First-principles data

Q: What does LAK ΔSCF on r2SCAN geometries give for the nearest metal to an H on metal at an O vacancy holding two H (charge 0) in amorphous gallium-zinc oxide (1:1 Ga:Zn) (remark: not checked against measurements; a learned potential made the glass; some sites include a lasting rearrangement of the glass)?
A: The core-level Ga 2p binding-energy shift (relative to its element's mean in the defect-free film, mean over 9 sites where that is Ga) is 0.00 eV, the core-level Ga 2p binding-energy shift (relative to its element's mean in the defect-free film, lowest of 9 sites where that is Ga) is -0.57 eV, the core-level Ga 2p binding-energy shift (relative to its element's mean in the defect-free film, highest of 9 sites where that is Ga) is 0.41 eV, the scatter (1σ) of the core-level Ga 2p binding-energy shift (over 9 sites where that is Ga) is 0.35 eV, the core-level Ga 2p binding-energy shift (relative to its element's mean in the defect-free film, mean over the 6 sites where it's bonded to 3 O and 1 H) is -0.13 eV and the core-level Ga 2p binding-energy shift (relative to its element's mean in the defect-free film, mean over the 3 sites where it's bonded to 4 O and 1 H) is 0.27 eV.

Q: What does HSE06 ΔSCF on r2SCAN geometries give for a Ga atom (neighbours O at 1.77, 1.85, 1.89 and 1.94 Å; nearest metal Ga at 2.79 Å; 2.57 Å from the defect) at an O vacancy (charge +2; the missing O was bonded to 3 Ga; nearest metals Ga at 1.6 Å, Ga at 2.2 Å, Ga at 2.6 Å, Ga at 3.3 Å and Ga at 3.4 Å) in amorphous gallium-zinc oxide (5:1 Ga:Zn) (remark: not checked against measurements; a learned potential made the glass; includes a lasting rearrangement of the glass; without the cell's charged background, about 0.2 eV higher per unit of positive charge)?
A: The core-level Ga 2p binding-energy shift (relative to its element's mean in the defect-free film) is 0.37 eV.